Computed values

With HSE06, we obtain for monoclinic BaAu2GeTe2Se2 (space group C2) a computed band gap Eg of 0.83 eV.

Calculations on monoclinic Ti8VGe2 (space group C2/m) with r²SCAN yield a Ti–Ge nearest-neighbor distance of 2.60 Å and a Ti–V nearest-neighbor distance of 2.64 Å.